DFT results

DFT (r2SCAN) predicts that lanthanum(III) molybdate in #113 has a gap slope with pressure of 18.2 meV/GPa, a calculated gap slope with log volume of -0.94 eV, a calculated least direct gap slope with log volume of -0.79 eV and a hydrostatic bulk modulus of 51.7 GPa.
hybrid DFT (HSE06) gives Be2MnCl6 in #15 a sizes of the largest moments within atomic spheres (Mn) of 4.38 μB.
r2SCAN+rVV10 gives ordered CuGe0.75Si0.25O3 in #25 a volume of 11.6 Å³ per atom.
DFT (r2SCAN) predicts that Sc3Ni8Ga4 in #225 has a field gradient Vzz (Sc) of 0.05 ×10²¹ V/m², a field gradient's asymmetry (Sc) of 0.00, a quadrupole coupling size (Sc) of 0.262 MHz and a highest NQR line (Sc) of 0.056 MHz.